First-principles data

compound  system  functional  remark  reaction threshold energy from thermochemistry at 0 K [eV]
gas-phase dissociative electron attachment e⁻ + SiCl2(PMe3) → SiCl(PMe3) + Cl⁻  -  r2SCAN-D4//ωB97X-D3(BJ)  not checked against measurements  0.56
dissociative electron attachment to gas-phase (COF)₂ yielding O⁻ and CFCFO  parent molecule: oxalyl fluoride  ωB97M-V//ωB97X-D3(BJ)  not checked against measurements; a ground state's spin is unsure  6.21
gas-phase dissociative ionization e⁻ + Mo(NtBu)2(NH2)2 → Mo(NtBu)(NH2)2 + NtBu⁺ (rearranged) + 2 e⁻  -  B2GP-PLYP-D3(BJ)//ωB97X-D3(BJ)  not checked against measurements; a ground state's spin is unsure  11.34
dissociative electron attachment to gas-phase CHI₂ yielding CI₂⁻ + H  -  CCSD(T)//ωB97X-D3(BJ)  not checked against measurements  1.61
O⁻ + RuCl⁺ ion-pair channel of gas-phase RuOCl under electron impact  -  ωB97M-V//ωB97X-D3(BJ)  not checked against measurements; a ground state's spin is unsure  11.20
Si(NH₃)⁺ formation from gas-phase SiCl(NH₃) (e⁻ + SiCl(NH₃) → Si(NH₃)⁺ + Cl + 2e⁻)  -  CCSD(T)//ωB97X-D3(BJ)  not checked against measurements  10.67
the gas-phase dissociative ionization e⁻ + CoCp(C2H4) → Co(C2H4)⁺ + Cp + 2 e⁻  -  ωB97M-V//ωB97X-D3(BJ)  not checked against measurements  9.96
gas-phase electron-impact dissociative ionization e + W(NH₂)₃ → W(NH₂)₂⁺ + NH₂ + 2e  -  CCSD(T)//ωB97X-D3(BJ)  not checked against measurements  10.63
the gas-phase dissociative ionization e⁻ + SnH2(OMe)2 → SnH2(OMe)⁺ + OCH3 + 2 e⁻  -  r2SCAN-D4//ωB97X-D3(BJ)  not checked against measurements  10.47
gas-phase dissociative electron attachment e⁻ + In(OEt) → In⁻ + OEt  -  PBE0-D3(BJ)//ωB97X-D3(BJ)  not checked against measurements; an atom's spin-orbit lowering may be too small; a structure keeps a stray imaginary mode  2.84
gas-phase dissociative electron attachment e⁻ + BCl(NMe2)2 → B(NMe2)2⁻ + Cl  -  PBE0-D3(BJ)//ωB97X-D3(BJ)  not checked against measurements  5.36
dissociative electron attachment to gas-phase CH₂(SiCl₃)₂ forming SiCl₃⁻ and SiCl₃CH₂  parent molecule: bis(trichlorosilyl)methane  PBE0-D3(BJ)//ωB97X-D3(BJ)  not checked against measurements  1.02